{"formula": "Ba2TiSnO6", "sg": "Amm2", "case": "Sr dopant on a Ba site, 1 of 6 replaced", "xc": "DFT-r2SCAN", "substitution energy [eV]": 0.00}